Calculated properties

Task: estimate the ωB97M-V//ωB97X-D3(BJ) result for the gas-phase dissociation Si2F6⁻ → SiF3SiF2⁻ + F (parent molecule: hexafluorodisilane) (remark: not checked against measurements).
Answer: dissociation energy D_0 4.73 eV

Q: What does rev-vdW-DF2 give for adsorption structure of InCl$_3$ on unterminated cubic TaN(100), distorted (coverage 0.65 per nm², reacted: split into InCl2 (on Ta) and Cl (on Ta), 1 In-Cl bond opened) (remark: the same calculation in r2SCAN+rVV10 missed its lab check; the thin slab distorts; counts from the monomer, though the vapour can be largely dimers; the surface is metastable, as it has a lower form; other products may be lower)?
A: The energy change on reactive adsorption of the gas-phase molecule (negative if exothermic) is -5.09 eV.